Crystal  Symmetry  System  Method  Remark  Result  experiment
Ir2CuAl4  R-3m  +0.75% shear strain between [1-100] and [11-20]  r2SCAN  -  lowest ω_opt(Γ) (< 0 if imaginary) 73.77 cm-1  -
L10 TaIr  -  uniaxial [100] strain of +1.5%, laterally clamped  r2SCAN  -  lowest ω_opt(Γ) (< 0 if imaginary) 118.4 cm-1  -
RbAu3Si  R3m  -  HISS  doubtful: the gap is so narrow that the bands may be inverted  electron effective mass m* 0.28 mₑ  -
TiMnRhGe  F4̄3m, no. 216  lattice parameters set to TiMnRhSn values  LDA  doubtful; without LO-TO splitting  maximum zone-center phonon frequency (no LO-TO splitting) 210 cm-1  -
SrHfAs₂O₈  P3̄m1, no. 164  -  r2SCAN  -  reciprocal of the direction-averaged inverse hole effective mass 2.290 mₑ  -
CaRhGe₃  I4mm, no. 107  -  BEEF-vdW  -  mean density of states in a window of roughly ±0.2 eV centred on EF 0.371 states/eV per atom  -
Nb₂WVC₄  Cm, no. 8  -  PET-OMat-S (machine-learned potential)  -  isotropic shear modulus μ (Hill approximation) 150.6 GPa; aggregate Young's modulus Y (VRH) 386.7 GPa; ν_VRH 0.284; longitudinal wave velocity of the polycrystalline aggregate 7.461 km s⁻¹; vt (polycrystal) 4.097 km s⁻¹; Debye temperature from elastic constants 614.3 K  -
Ni₆SiAs  P4/mmm, no. 123  -  r2SCAN  -  E_f -0.28 eV atom⁻¹  -
Ag₂LaAs₂  P3̄m1, no. 164  -  PBEsol  -  E_f -0.57 eV atom⁻¹  -
YLu₃Sb₂S₂  Cm, no. 8  -  r2SCAN  -  ρ_calc 7.994 g/cm^3; average nearest-neighbor distance 2.826 Å; lattice parameter a 13.55 Å; unit-cell edge length b 4.071 Å; length of lattice vector c 7.048 Å; interaxial angle β in the conventional cell 99.98 deg  -
Na₃Au₃H₄F₂  Cm, no. 8  -  PET-MAD-S 1.6 (machine-learned potential)  -  isotropic shear modulus μ (Hill approximation) 7.64 GPa; aggregate Young's modulus Y (VRH) 21.04 GPa; ν_VRH 0.378; longitudinal wave velocity of the polycrystalline aggregate 2.439 km s⁻¹; vt (polycrystal) 1.081 km s⁻¹; Debye temperature from elastic constants 147.7 K  -
TaOCl₂Br  C2/m, no. 12  -  HSE06+D3(BJ)  without LO-TO splitting  maximum zone-center phonon frequency (no LO-TO splitting) 464 cm-1  -
ZrMn₂O₆  P3̄1m, no. 162  pressure: 10 GPa  r2SCAN  not the ground state  maximum atom-resolved spin moment 2.574 μ_B  -
Ga₆N₂P₂SbAs  P1, no. 1  -  r2SCAN  without LO-TO splitting  maximum zone-center phonon frequency (no LO-TO splitting) 593 cm-1  -
ordered Cd₀.₄Zn₀.₆Te  I4̄m2, no. 119  shear strain of +2.4% between the [100] and [001] directions  HSE06  -  computed E_gap 1.76 eV  Cd0.4Zn0.6Te (alloy, zincblende, F-43m): optical gap = 1.7 eV (film, direct, thermally evaporated, annealed at 400 C in Ar, UV-VIS-NIR spectroscopy)
MgLa₃Y₂  P4/mmm, no. 123  -  vdW-DF2  without LO-TO splitting  maximum zone-center phonon frequency (no LO-TO splitting) 182 cm-1  -